At the PBEsol ΔSCF on r2SCAN+rVV10 geometries level, a C atom (in C3H11AlNO3; bonded to 3 H and N; one of 3 alike) of the adsorbed product of the step O-AlH2(NMe3)* + O3 → O-AlH(NMe3)(OOOH)* (earlier: AlH3(NMe3) binds at O-H and loses H as H2) on (101) surface of α-cristobalite SiO2 with a single-silanol density of 4.9 nm⁻² (coverage 0.61 per nm²) (remark: its lab check passed, but had no case like this; the product may have lower forms) shows a C 1s core-level binding energy (CLBE, from the surface's pre-adsorption vacuum level, aligned to one measured peak) of 292.20 eV.
At the r2SCAN+rVV10 level, monolayer boron phosphide on a polar monolayer of CuInP2Se6 (2×2 on 1×1 cells, the polar layer strained to fit, the polar layer's dipole away from boron phosphide, which lies on its side without the Cu) (remark: not checked against measurements) shows a valence band offset (boron phosphide's edge minus the polar layer's) of 0.527 eV, a valence band edge of boron phosphide relative to the vacuum below the polar layer of -5.047 eV, a conduction band offset (boron phosphide's edge minus the polar layer's) of 0.256 eV and a conduction band edge of boron phosphide relative to the vacuum below the polar layer of -3.946 eV.
At the DFT-r2SCAN level, the Mn(Ga)-Li(Ga) associate in gallium nitride (GaN) (in its lowest form at each charge) (remark: not checked against measurements) shows a minimum eigenvalue of the elastic dipole tensor P(q = -2), electron chemical potential at the VBM (positive for a defect that expands the host) of -0.1 eV, a second-largest principal value of the elastic dipole tensor P_ij at q = -2 with the Fermi level at the valence band edge (positive sign for expansion) of 3.4 eV and a highest principal component of the elastic dipole tensor, P_max (charge state -2, Fermi level at the valence band maximum, positive for expansion of the host) of 6.9 eV.
At the rev-vdW-DF2 level, the surface reaction Al(CH3CH(CH2)CH3)F(ads) → AlF(ads) + CH3CH(CH2)CH3(ads) on RuAl(110) with Al/Ru termination shows an aluminum-carbon distance in the activated complex (bond being broken) of 2.40 angstrom, an imaginary frequency of the transition state (magnitude, rigid slab) of 80 cm-1, a net Bader charge of the adsorbate at the transition state of 0.64 e and a ZPE correction to E_a,fwd of -0.02 eV.
According to HISS, O vacancy decorated with 2 F atoms near the amorphous ZrO2/amorphous Al2O3 interface (0.1 Å into the amorphous Al2O3 from interface 1) (remark: one site in one model; a metastable level in HSE06; includes a wider rearrangement of the stack; its depth differs with its charge; the same calculation in HSE06 missed its lab check) has an E_t − E_v (+1/0), a-ZrO2 of 1.17 eV.
According to DFT-r2SCAN, the Sc(Hf)-S(O) associate in m-hafnia (in its lowest form at each charge) (remark: its two charges lie on unlike sites or axes; not checked against measurements) has a (3+/+) defect level above the top of the valence band of 0.91 eV, a linear pressure coefficient of ε(+3/+1) − E_VBM of 4 meV/GPa and a rate of change with pressure of E_C − E_T for the (+3/+1) level of 2 meV/GPa.
According to DFT-r2SCAN, a Zn atom (bonded to 4 O; 3.65 Å from the defect) at an O vacancy with one H 2.1 Å away (charge -1; as H on metal; the missing O was bonded to 1 Ga and 2 Zn; the metals nearest to the vacant site are Zn at 1.4 Å, Ga at 1.6 Å, Zn at 2.8 Å, Zn at 3.4 Å and Zn at 3.6 Å) in amorphous InGaZnO4 (a-InGaZnO4) (remark: not checked against measurements; a learned potential made the glass; metals trap two of the electrons, and in HSE06 such forms are almost never as stable as charge +1; without the cell's charged background, about 0.2 eV higher per unit of positive charge; with the core hole its sign may differ) has an initial-state Zn 1s core-level shift (CLS) from the mean Zn binding energy in the defect-free film of 0.26 eV and a Zn 1s binding energy shift in the initial-state approximation, relative to the same atom without the defect of 0.07 eV.
According to DFT-r2SCAN, iridium monosilicide (IrSi) (space group Pnma) (MnP-type structure, axes b < a < c, in tension along [100], other stresses relaxed) has a deformation energy ΔE at 6.2% strain in tension of 57.3 meV/atom and a deformation energy ΔE at 7.5% strain in tension of 73.3 meV/atom.
According to RPBE, Co diffusion along the Σ13 (510)[001] symmetric tilt grain boundary in fcc Cu (remark: the same calculation in r2SCAN missed its lab check) has a segregation energy relative to the most stable site in bulk Cu (negative = favourable) of 0.08 eV.
According to DD-PBE0, an O vacancy holding one H in amorphous Sn-Zn oxide (Sn:Zn = 1:1) (mean over sites) (remark: a learned potential made the glass; not checked against measurements) has a H incorporation energy per atom in the vacancy, referenced to H2 gas, charge 0 when empty and +1 when filled, Fermi level at the CBM (negative is favorable) of 0.23 eV and a H incorporation energy per atom in the vacancy, referenced to H2 gas, charge +2 when empty and +1 when filled, Fermi level at the CBM (negative is favorable) of -0.81 eV.
At the rev-vdW-DF2 level, H2(ads) → 2 H(ads) on Si-terminated TaSi2(10-12), Cl precoverage 9.2 nm⁻² (1.53 nm² cell) (remark: this method missed its lab check on clean surfaces' barriers; the layer has a lower arrangement that the search missed; the surface itself rearranges; counts from the reactant's rearranged layer; the top may be too high, as its layer is in a higher form than the reactant's; may include a further rebuilding of the surface; the layer is metastable; getting through the layer probably has a higher barrier; the clean surface's value is doubtful; it binds differently on the clean surface) shows a difference in gas-referenced transition-state energy between the covered and clean surfaces (covered − clean) of -0.10 eV.
According to r2SCAN with a full core hole, an O atom (neighbours Ga at 1.83 Å (which has 5 O), Ga at 1.85 Å (5 O), In at 2.35 Å (7 O)) in amorphous indium gallium zinc oxide with an atomic ratio of In:Ga:Zn = 1:4:1 (defect-free, quenched sample 5, 1 eV broadening, energy scale calibrated to ZnO's measured peak) (remark: such values missed their lab check; a learned potential made the glass) has an O K-edge XANES onset energy at σ = 0.25 Mb of 532.30 eV, an E_centroid (O K-edge XAS, 528–548 eV) of 538.83 eV, an oxygen K-edge absorption peak energy (1st of 4 peaks) of 533.8 eV, a position of the 2nd of 4 oxygen K-edge absorption peaks of 536.3 eV, an energy position of peak 3 of 4 in the O K-edge absorption spectrum of 538.1 eV and an energy position of peak 4 of 4 in the O K-edge X-ray absorption near-edge structure of 546.9 eV.
According to harmonic transition-state theory on RPBE//rev-vdW-DF2, HCOOH* → HCOO* + H* on Ir(111) already carrying 2.9 × 10¹⁴ PF3/cm² (1.03 nm² cell) (remark: any barrier to entering the layer is left out) has a log₁₀ of the reaction probability per gas-surface collision at 300 °C, without blocking by the layer of -7.5.
According to r2SCAN+rVV10, one adsorbed Si atom on an Re(0001) substrate has a distance to the closest Re atom at the energetically most favorable site of 2.43 angstrom, a height h at the preferred adsorption site, above the top atom of the clean surface of 1.84 angstrom, a net atomic charge from Bader analysis at the most stable site of 0.19 e, a magnitude of the adatom's Hirshfeld magnetic moment (spin only) at the lowest-energy site of 0.00 μ_B and a ΔE(hcp − fcc) of 0.221 eV.
According to ωB97X-D3(BJ), gaseous Hf(CH3CH(CH3)O)3(N(SiH3)2) has a molecular dipole moment of 2.04 D.
According to r2SCAN ΔSCF on r2SCAN+rVV10 geometries, a C atom (in C2H5Zn; bonded to 2 H, C and Zn) of reacted ZnEt2 (split into C2H5Zn (on F) and C2H5 (on Al)) on AlN(0001) with 3/4 ML of F (1 ML = one per top-layer Al atom) (coverage 1.00 per nm²) (remark: not checked against measurements; the slab has an unscreened polarization field; other products may be lower) has a core-level C 1s binding-energy shift relative to C bonded to 2 H, C and Zn in gaseous ZnEt2 of -0.57 eV, a ΔBE_initial(C 1s) vs C bonded to 2 H, C and Zn in gas-phase ZnEt2 of 0.26 eV and a final-state (screening) part of the C 1s shift (relative to C bonded to 2 H, C and Zn in gaseous ZnEt2) of -0.83 eV.
According to DFT-r2SCAN, O on F's site next to Y on Ca's site in CaF2 (space group Fm-3m) (charge +1, Cs symmetry, local vibrational mode: the only one) (remark: may lie within the host's longitudinal optical band) has a fractional contribution of the defect's oxygen atom to the kinetic energy of the mode of 0.26, a normalized kinetic energy distribution (KED) weight in the mode for a neighboring F atom 2.68 Å away from the defect's O of 0.10, a normalized kinetic energy distribution (KED) weight in the mode for a neighboring F atom 2.51 Å away from the defect's O of 0.09, a normalized kinetic energy distribution (KED) weight in the mode for a neighboring F atom 2.69 Å away from the defect's O of 0.09, a fraction of the mode's kinetic energy on a nearby F atom (largest contribution among 4 such atoms) of 0.08 and a mode kinetic energy fraction on the 2nd-largest contributor of 4 nearby F atoms of 0.07.
At the RPBE on rescaled rev-vdW-DF2 geometries level, B diffusion from a deeper to a shallower site at Ni/Si-terminated NiSi(010) (axes b < a < c, 1.7 B atoms/nm², from its most stable site up to 2.15 Å deep to that on the surface) (remark: not checked against measurements; a host atom moved far off its site; metastable, as a structure with a displaced host atom lies over 1 eV lower) shows an overall energy barrier without zero-point correction of 0.43 eV.
According to DFT-r2SCAN, an O atom (bonded to 3 Ga; 3.92 Å from the defect) at interstitial H (charge -1; as H on metal; nearest metals Ga at 1.6 Å, Ga at 2.1 Å, In at 2.9 Å, Ga at 3.0 Å and Ga at 3.0 Å) in amorphous In-Ga oxide (In:Ga = 1:5) (remark: not checked against measurements; a learned potential made the glass; usually not the lowest form at this charge; without the cell's charged background, about 0.2 eV higher per unit of positive charge; with the core hole its sign may differ) has an initial-state O 1s core-level shift (CLS) from the mean O binding energy in the defect-free film of -0.32 eV and an O 1s binding energy shift in the initial-state approximation, relative to the same atom without the defect of -0.15 eV.
According to HSE06 on r2SCAN geometries, an In atom (bonded to 6 O; 3.75 Å from the defect) at an O vacancy (charge 0; the missing O was bonded to 4 In; nearest metals In at 1.7 Å, In at 2.0 Å, In at 2.5 Å, In at 2.9 Å and Zn at 3.7 Å) in amorphous indium gallium zinc oxide with an atomic ratio of In:Ga:Zn = 10:1:1 (remark: such values missed their lab check, which had only other elements; a learned potential made the glass) has a nuclear quadrupole interaction constant C_Q(¹¹⁵In) of 258 MHz.
At the DFT-r2SCAN level, a Ga atom (bonded to 4 O; 2.38 Å from the defect) at interstitial H (charge +1; as a hydroxyl; nearest metals Ga at 2.4 Å, Ga at 2.5 Å, In at 2.6 Å, Ga at 2.9 Å and In at 3.3 Å) in In-Ga-O in the amorphous phase (In:Ga at. ratio 1:2) (remark: such values missed their lab check; a learned potential made the glass; includes a lasting rearrangement of the glass) shows a ⁷¹Ga QCC (C_Q) of 9.0 MHz and an EFG asymmetry parameter η of 0.74.
At the transition-state theory on rev-vdW-DF2//r2SCAN+rVV10 level, the reaction C(CH3)3* → H* + CH2C(CH3)2(g) (β-hydride elimination; the group's β H atom goes to a surface As atom that is bonded to its site) at two bonded surface atoms (Ga-C(CH3)3 and bare As) on otherwise clean 2×2 reconstruction of the GaAs(111)A face (1.66 nm² cell) (remark: not checked against measurements) shows a log10(k/s⁻¹) at 400 °C of -1.5, a log10(k/s⁻¹) at 550 °C of 1.1 and a log10(k/s⁻¹) at 700 °C of 3.0.
At the harmonic transition-state theory on RPBE//rev-vdW-DF2 level, the reaction ScBr3(a) + H(a) → ScBr2(a) + HBr(a) on Sc/Si-terminated (010) ScSi (axis setting c < a < b) (remark: the path's real top is probably higher; probably too high; only an estimate, as no saddle converged) shows a log10 of the forward rate coefficient in s⁻¹ per surface site at 200 °C, for unit coverages of the reactants of -17.8, a log10 of the forward rate coefficient in s⁻¹ per surface site at 300 °C, for unit coverages of the reactants of -12.1 and a log10 of the forward rate coefficient in s⁻¹ per surface site at 400 °C, for unit coverages of the reactants of -8.1.
At the r2SCAN on HSE06 geometries level, vanadium (V, which isn't a vacancy) on Ti's site in anatase TiO2 (space group I41/amd) (charge -1, spin 1, about C2v symmetry, nucleus: O with 2 Ti at 1.85 to 1.93 Å and 1 V at 2.01 Å, 2.01 Å from the atom with the most spin, mean of 2 alike) (remark: in a test radical the isotropic part was over 25% off the all-electron value) shows an isotropic part of the ¹⁷O hyperfine tensor of -1.29 MHz and a ¹⁷O anisotropic HFCC A_aniso (A∥ = A_iso + 2A_aniso) of -1.12 MHz.